We ran r2SCAN+rVV10 on dimethylbis(methylcyclopentadienyl)hafnium adsorbed on bare (0001) face of ruthenium (surface cell area 1.57 nm²) (remark: the adsorbed molecule has a nearly broken bond) and found that its closest Hf···Ru contact, Hf of the molecule to Ru of the surface is 2.60 Å, its closest C···Ru contact, C of the molecule to Ru of the surface is 2.16 Å, its largest Hf-C bond stretch on adsorption is 60 % and its Bader net charge of the adsorbate is -0.12 e.

We ran HSE06-D3(BJ)//r2SCAN+rVV10 on the reaction O-H* + GaCl3 → O-GaCl2* + HCl at a full inhibitor layer of (dimethylamino)trimethylsilane (bound by SiMe3(NMe2) + H* → SiC3H9* + C2H7N; 2.8 per nm²) on amorphous SiO2 with 4.1 OH per nm² (1.45 nm² cell) (remark: not checked against measurements; includes a rearrangement of the surface; one patch of a glass that a learned potential made; the slab has a lower form) and found that its ΔE‡ relative to the separated reactants is 0.27 eV, its transition-state energy relative to the adsorbed state is 1.03 eV, its change in transition-state energy on inhibition, inhibited minus uninhibited, most favourable site on each surface is 0.74 eV, its reaction energy before product desorption, relative to the separated reactants is 0.12 eV and its energy of the separated products relative to the separated reactants is -0.14 eV.

When the reaction [C8H17S]* + Hf(NMe2)4 → NMe2* + [C8H17S]Hf(NMe2)3 (Hf(NMe2)4 = tetrakis(dimethylamido)hafnium) at a full inhibitor layer of 1-octanethiol (bound by OctSH + OH* → C8H17S* + H2O; 4.2 per nm²), less one molecule per cell, on a-HfO₂ with an OH site density of 6.7 sites/nm² (1.19 nm² supercell, gas pressure 10 Pa) is calculated with transition-state theory on optB88-vdW//r2SCAN+rVV10 (remark: not checked against measurements; from a constrained structure, not a true saddle; one patch of a glass that a learned potential made; the products lie above the transition state; with estimated vibrations), the Arrhenius activation energy Ea with the adsorbed state as initial state, T = 250 °C is 0.80 eV, the log10 k_fwd (k_fwd in s⁻¹, adsorbed reactant) at 250 °C is -0.2, the log10 of the reverse rate constant in s⁻¹ at 250 °C is 13.0 and the base-10 logarithm of the reactive sticking coefficient, 250 °C is -10.1.

We ran transition-state theory on r2SCAN+rVV10 on the reaction Ru(EtCp)2 → C14H17Ru* + H* (by C-H scission; Ru(EtCp)2 = bis(ethylcyclopentadienyl)ruthenium) at a full inhibitor layer of (dimethylamino)trimethylsilane (bound by SiMe3(NMe2) → SiC5H14N* + ½ H2; 2.0 per nm²) on bare Cu(100) (1.01 nm² cell, gas at 10 Pa) (remark: not checked against measurements; assumes that the H is carried off; crowded by its periodic images; with estimated vibrations) and found that its log10 of the net rate per site in s⁻¹ at 150 °C, ignoring competing reactions is -13.1, its log10 of the net rate per site in s⁻¹ at 250 °C, ignoring competing reactions is -10.7 and its log10 of the net rate per site in s⁻¹ at 350 °C, ignoring competing reactions is -9.1.

We ran transition-state theory on optB88-vdW//r2SCAN+rVV10 on tricarbonyl(cycloheptatriene)molybdenum adsorbed on a full inhibitor layer of ethanol (bound by EtOH → C2H5O* + ½ H2; 6.7 per nm²) on bare TiN(100) (1.78 nm² cell) (remark: not checked against measurements; its electronic state is in doubt; with estimated vibrations) and found that its log10(k_des/s⁻¹) for molecular desorption at 150 °C is 11.8 and its log10(k_des/s⁻¹) for molecular desorption at 250 °C is 13.0.

We ran transition-state theory on optB88-vdW//r2SCAN+rVV10 on the reaction MoCl5 → MoCl4* + Cl* at a full inhibitor layer of pinacolborane (bound by HBpin → BC6H12O2* + ½ H2; 2.7 per nm²), less one molecule per cell, on bare (110) face of tungsten (1.48 nm² supercell, gas pressure 10 Pa) (remark: not checked against measurements; from a constrained structure, not a true saddle; other bonds change too; with estimated vibrations) and found that its log10 of the reverse rate constant in s⁻¹ at 400 °C is 0.6.